Simulation summary

Calculations on SiCl on Ru(0001) with rev-vdW-DF2 yield a minimum adsorbate–surface Si–Ru distance of 2.37 Å and an adsorbate Si–Cl bond length of 2.06 Å.